Simulation summary

Within PET-OMAD-S (machine-learned potential), AgScBaS<sub>2</sub>Se (space group #63) is found to have a lowest optical phonon at the zone centre (negative if imaginary) of 38.27 cm⁻¹.
BeCd<sub>4</sub>SeTe<sub>4</sub> (space group #160) was studied in HSE12s, where its calculated smallest direct gap equals 1.443 eV.
Within PET-MAD-S 1.6 (machine-learned potential), Cd4HgSeTe4 (space group I-4) is found to have a volume of 33.9 Å³ per atom.
InB<sub>4</sub>NP<sub>4</sub> (space group #160) was studied in DFT-PBEsol (remark: without LO-TO splitting), where its highest zone-center phonon equals 971 cm⁻¹.
ZnInAsTe (space group R3m) was studied in DFT-r2SCAN, where its calculated smallest direct gap equals 0.616 eV.
Al<sub>4</sub>Pt<sub>2</sub>MoTa (space group #47) was studied in r²SCAN+SOC, where its density of states within about 0.2 eV of the Fermi level equals 0.534 states/eV per atom.
β-Ga<sub>2</sub>O<sub>3</sub> (space group #12) was studied in DFT-PBEsol, where its mean distance from Ga to its 4 nearest neighbours equals 1.906 Å.
Within DFT-HSE06, In5Al2As7 (space group R3m) is found to have an electron effective mass of 0.05 electron masses.
Within DFT-PBEsol, Pt<sub>2</sub>Te<sub>2</sub>SeS (space group #6) (remark: doubtful: it relaxed to a cell whose proportions differ from the given one's by over 8%; without LO-TO splitting) is found to have a highest zone-center phonon of 262 cm⁻¹.
Within r²SCAN-L, Bi<sub>3</sub>AsSe<sub>6</sub> (space group #160) (remark: doubtful: it includes the strain energy of another functional's geometry) is found to have a formation energy of -0.32 eV per atom.
Within r²SCAN+SOC, Cd3SnS4 (space group I-42m) is found to have a volume of 27.3 Å³ per atom.
Within DFT-r2SCAN, Mg<sub>2</sub>AsSbO<sub>6</sub> (space group #148) is found to have a mean electronic relative permittivity of 4.785, a long-wavelength refractive index (mean over directions) of 2.188 and a birefringence (extraordinary less ordinary index) of 0.190.